Q: What does HSE06 (relaxed in HSE06) give for interstitial O$_{2}$ in an amorphous In–Ga–Zn oxide with atomic ratio In:Ga:Zn = 5:1:3 (at a site beside a void where it rests at charge 0 as a triplet O2 molecule, with O bonded to Zn at 2.40 Å, In at 2.62 Å, and O bonded to no metal, Fermi level at the conduction band minimum, against O2 gas) (remark: a learned potential made the glass; not checked against measurements, and a related check on crystals missed; without dispersion; one site in one model)?
A: The energy required to form the defect in charge state 0 is 1.55 eV, the energy required to form the defect in charge state -1 is 1.03 eV and the energy required to form the defect in charge state -2 is 0.61 eV.

Task: estimate the ωB97M-V//ωB97X-D3(BJ) result for gaseous IrCl3Br (name: bromotrichloroiridium) (remark: a ground state's spin is unsure).
Answer: Ir 5d character of the vertically ionized orbital 46 %, Cl 3p character of the vertically ionized orbital 28 %, Br 4p character of the vertically ionized orbital 20 %, Ir 6s character of the vertically ionized orbital 6 % and hole-orbital RMS radius (vertical ionisation) 1.9 Å

Task: estimate the ωB97M-V/C-PCM//B3LYP-D4 result for HCl + Ga(OH)$_{2}$(OGaF(OH)(H$_{2}$O))(H$_{2}$O) → GaFCl(OH)(H$_{2}$O) + Ga(OH)$_{3}$(H$_{2}$O) in aqueous solution (undissociated solutes at 1 mol L⁻¹ in pure water, no explicit solvent molecules) (remark: checked against only a few measurements).
Answer: G(products) − G(reactants) at 25 °C -15.5 kJ mol⁻¹

Task: estimate the r²SCAN on r²SCAN+rVV10 geometries result for a surface C atom (bonded to 3 H, and to C of the adsorbate; 0.8 Å below the adsorbate-free surface's top heavy atom) beside reacted C2H4 (turned into C3H7 (with CH3 from the slab, on Si)) on am-SiO$_{2}$ with a surface concentration of 4.1 Si-CH$_{3}$ moieties per nm² (areal coverage of 0.69 per square nanometer) (remark: one small patch, and a learned potential made the glass; other products may be lower).
Answer: ground-state Bader charge of C 0.01 e and final-state Bader charge of C, including the core-hole charge -1.09 e

Q: What does r2SCAN meta-GGA give for GaN (wurtzite), Y content 8.33% of cation sites ((0001)-oriented film at -2% biaxial strain, single Ga$_{44}$Y$_{4}$N$_{48}$ special quasirandom structure, monodomain) (remark: not checked against measurements)?
A: The e33 piezoelectric coefficient is 0.72 C/m², the e31 piezoelectric coefficient is -0.64 C/m², the e15 piezoelectric coefficient is -0.43 C/m² and the substrate-clamped piezoelectric coefficient (e$_{31}$,f) is -0.87 C/m².

Q: What does LAK on r²SCAN geometries give for an O atom (bonded to 1 In and 2 Ga; 3.59 Å from the defect) at an O vacancy (charge +2; the missing O was bonded to 1 In and 2 Ga; nearest metals Ga at 2.0 Å, In at 2.4 Å, Ga at 2.6 Å, Zn at 2.6 Å and In at 3.2 Å) in a-In–Ga–Zn–O with cation ratio In:Ga:Zn = 1:2:1 (remark: such values missed their lab check; a learned potential made the glass; includes a lasting rearrangement of the glass)?
A: The ¹⁷O QCC (C_Q) is 5.01 MHz.

Q: What does transition-state theory on r²SCAN on r²SCAN+rVV10 geometries give for one Ar atom in amorphous Ta2O5 (remark: not checked against measurements; a learned potential made the glass; uncertain by an order of magnitude or more; a real film may be far more permeable; in some cells one of the path's saddles is unconfirmed, so the barrier may be too low)?
A: The log10 of the permeation coefficient in mol/(m·s·Pa) (low-pressure limit, 25 °C, median of 5 cells) is -75.0, the log10 of the permeation coefficient in mol/(m·s·Pa) (low-pressure limit, 200 °C, median of 5 cells) is -52.6 and the log10 of the permeation coefficient in mol/(m·s·Pa) (low-pressure limit, 400 °C, median of 5 cells) is -41.2.

Q: What does rev-vdW-DF2//r²SCAN+rVV10 give for the reaction Ru(acac)2(CO)2 → Ru(acac)(CO)2* + acac* (Ru(acac)2(CO)2 = bis(acetylacetonato)dicarbonylruthenium) on clean ruthenium (0001) surface (A = 1.57 nm² per cell) (remark: not checked against measurements)?
A: The ΔE$_{rxn}$ (separated reactants → adsorbed products, surface annealed) is -3.58 eV.

Q: What does r²SCAN+rVV10 give for one Zn atom on a free-standing octahedral (1T) SnS$_{2}$ monolayer missing one S atom from its upper face (at the saddle point for penetration through the sheet)?
A: The sheet deformation energy is 2.34 eV.

Task: estimate the DFT-LDA result for polar orthorhombic (Pca21) Hf0.5Zr0.5O2 with La on 3.12% of the cation sites, Y on 3.12% of the cation sites and compensating vacancies on 1.56% of the O sites (stress-free, one quasi-random Hf15Zr15LaYO63 cell).
Answer: tr(ε^S)/3 (static, relative) 23.2, ε$_{a}$ at fixed strain (static, long axis) 20.5, strain-clamped static dielectric constant ε$_{bb}$ 24.6 and polar-axis (c) static dielectric constant, strain-clamped 24.5

Q: What does DFT (PBEsol) give for a 2-atom Pt cluster on bare θ-TaN(0001), ending in Ta (lowest flat-lying form)?
A: The minimum Pt–Pt distance within the cluster is 2.95 Å, the nearest-neighbor distance to a surface Ta atom is 2.55 Å, the Q$_{Bader}$ of the cluster is -1.73 e, the net spin magnetisation of the cluster by Hirshfeld partitioning is 0.0 μ_B and the cluster–support adhesion energy, E$_{adh}$ (gas-phase cluster fixed in the adsorbed geometry as reference, positive for binding) is 13.01 eV.

Q: What does r²SCAN-D4//ωB97X-D3(BJ) give for the electron-induced loss of a singly charged fluorine cation from gas-phase Si$_{2}$F$_{6}$ leaving neutral SiF$_{3}$SiF$_{2}$ and 2 free electrons (parent molecule: hexafluorodisilane) (remark: not checked against measurements)?
A: The thermodynamic threshold (T = 0 K) is 24.20 eV.

Task: estimate the harmonic transition-state theory on rev-vdW-DF2 result for the reaction MoCpCl2* → MoCpCl* + Cl* on Mo(110) (remark: this method missed its lab check on barriers; the saddle has no imaginary mode on a rigid slab; the saddle is mainly another motion than the bond's breaking).
Answer: log10(k$_{f}$/s⁻¹) at 200 °C 10.0, log10(k$_{f}$/s⁻¹) at 300 °C 10.3, log10(k$_{f}$/s⁻¹) at 400 °C 10.6 and log10 of the backward rate constant in site⁻¹ s⁻¹ at 300 °C and unit coverages 3.5

Task: estimate the harmonic transition-state theory on RPBE//rev-vdW-DF2 result for the dissociation of adsorbed AlCl3I into adsorbed AlCl2I and Cl on the Al/Sc-terminated Al3Sc(111) surface.
Answer: log10(k$_{f}$/s⁻¹) at 200 °C 8.8, log10(k$_{f}$/s⁻¹) at 300 °C 9.5, log10(k$_{f}$/s⁻¹) at 400 °C 9.9 and log10 of the backward rate constant in site⁻¹ s⁻¹ at 300 °C and unit coverages 4.0

Q: What does harmonic transition-state theory on RPBE//rev-vdW-DF2 give for AlH$_{3}$(N(CH$_{3}$)$_{3}$)(a) → AlH$_{2}$(N(CH$_{3}$)$_{3}$)(a) + H(a) on cobalt(0001) (remark: it probably has a faster way to split)?
A: The log10 of the backward rate constant in site⁻¹ s⁻¹ at 300 °C and unit coverages is 11.9 and the log10 of the probability of reaction per surface impingement from the gas at 300 °C is 0.0.

Task: estimate the detailed balance with unit sticking on RPBE//rev-vdW-DF2 result for the MoOCl$_{2}$ adsorbate on the Si termination of hexagonal MoSi$_{2}$(10$\bar{1}$1) (remark: the same calculation in rev-vdW-DF2 missed its lab check on binding energies).
Answer: base-10 logarithm of the desorption rate constant in s⁻¹ at 200 °C -8.6, base-10 logarithm of the desorption rate constant in s⁻¹ at 300 °C -3.8 and base-10 logarithm of the desorption rate constant in s⁻¹ at 400 °C -0.5

Q: What does r²SCAN on r²SCAN+rVV10 geometries give for a surface Si atom (bonded to 4 Ni and Si, and to C of the adsorbate; 0.2 Å above the adsorbate-free surface's top heavy atom) beside intact adsorbed acetone on clean (010) face of orthorhombic NiSi (Pnma, shortest axis b) (areal coverage of 0.89 per square nanometer) (remark: the thin slab distorts; the surface is metastable, as it has a lower form)?
A: The ground-state Bader charge of Si is 0.80 e and the final-state Bader charge of Si, including the core-hole charge is -0.17 e.

Q: What does ωB97M-V//ωB97X-D3(BJ) give for gaseous GaMeI2 (name: diiodo(methyl)gallium)?
A: The E(cation, optimized) − E(cation, neutral geometry) is -0.57 eV and the E(anion, optimized) − E(anion, neutral geometry) is -1.35 eV.

Q: What does r²SCAN-D4/SMD//B3LYP-D4 give for F⁻ attack on a Ge(OH)$_{2}$F-OGe(OH)$_{3}$ cluster representing GeO$_{2}$ with Ge–O bond rupture in aqueous medium (3 additional explicit H₂O, etchant at 1 mol L⁻¹, associative reaction path) (remark: this method missed its lab check)?
A: The free energy of the pre-reaction complex with respect to the isolated reactants at 25 °C is -14.3 kJ mol⁻¹, the Gibbs energy of activation Δ‡G for TS1 measured from the isolated reactants (formation of the Ge-F bond, 25 °C) is -4.6 kJ mol⁻¹, the ΔG of the first intermediate (adduct) vs. separated reactants at 25 °C is -39.8 kJ mol⁻¹, the ΔG(separated reactants → transition state 2) for forming the Ge–O bond at 25 °C is -7.3 kJ mol⁻¹, the free energy of intermediate 2 (an adduct) with respect to the isolated reactants at 25 °C is -21.7 kJ mol⁻¹ and the free energy of the third transition state (2 hydrogen transfers) relative to the isolated reactants at 25 °C is 0.7 kJ mol⁻¹.

Q: What does optB88-vdW on rev-vdW-DF2 geometries give for an ordered monolayer of the thiol C4H10S (R-SH → RS* + H*, R = butyl, H* on a surface anion) on clean TiO$_{2}$ anatase (101) (remark: this kind of calculation missed its lab check; at one density or more, protons moved, so the layer isn't quite the equation's product)?
A: The coverage Γ of lowest E per molecule (tested at 2.58, 3.45 and 5.17) is 2.58 molecules/nm².

Q: What does ωB97M-V/C-PCM//B3LYP-D4 give for the aqueous oxidation of the Ge-Si bond of Ge(SiH3)3-SiH3 (a cluster model of SiGe) by HO2⁻ (3 further explicit waters, etchant at 1 mol/L, multistep oxidation) (remark: this method missed its lab check; the change with temperature is unreliable; the vibrations don't confirm a saddle; a lower path may exist; ωB97M-V's barriers for Ge and SiGe are far above those from measured etch rates)?
A: The log10 of the reaction rate per bond in 1/s from the Eyring equation at 80 °C with 1 M etchant is 6.6.

Task: estimate the B2GP-PLYP-D3(BJ)//ωB97X-D3(BJ) result for gaseous SiClBr2 (name: dibromochlorosilyl radical) (remark: not checked against measurements).
Answer: VIE 8.79 eV, vertical EA 2.01 eV, electron affinity (adiabatic) 2.99 eV and VDE (anion) 3.73 eV

Task: estimate the PBEsol on r²SCAN+rVV10 geometries result for substitutional lanthanum at the Hf site in the 180° polarization domain wall lying on (100) in Pca2_1 HfO$_{2}$ (tetragonal order parameter of equal sign on both sides, polar layers in registry, charge q = -1, defect at (0.5, 0, 0.5) referred to the nonpolar parent cell, 51 Å² of wall per defect, wall moves by O shifting within its tetrahedral cation cage) (remark: not checked against measurements; depends on the cell's width).
Answer: energy barrier for moving the defect-free domain wall over the same wall area 0.321 eV

Task: estimate the r2SCAN meta-GGA result for substitutional S in copper (space group Fm$\bar{3}$m).
Answer: Ω$_{rel}$ (supercell size: 216 sites) 3.7 Å3, distance from the point-defect atom to the closest copper atom 2.56 Å and net atomic charge of the S defect atom from Bader analysis -0.75 e